Calculations on the Al_Hf defect in ordered Hf0.5Zr0.5O2 (space group Pc) (polar orthorhombic phase, Hf and Zr in alternate (001) planes, charge +1, spin 1, about C1 symmetry, nucleus: Zr with 7 O at 2.04 to 2.29 Å, 3.8 Å from the atom with the most spin) with HSE06 hybrid DFT (remark: a lower, rearranged state exists; the isotropic part is numerically unsure by about 3 MHz; the isotropic part lacks core polarization) yield an isotropic component of the ⁹¹Zr hyperfine tensor of 4.39 MHz. With r2SCAN on HSE06 geometries, we obtain for the C_O defect in monoclinic zirconium dioxide (charge +3, spin 1/2, on the O site with 3 Zr at a mean 2.09 Å, about C1 symmetry, nucleus: Zr with 7 O at 2.09 to 2.23 Å, 2.92 Å from the atom with the most spin) (remark: the isotropic part is numerically unsure by about 3 MHz; the isotropic part lacks core polarization; in a test radical the isotropic part was over 25% off the all-electron value) an isotropic component of the ⁹¹Zr hyperfine tensor of -7.06 MHz.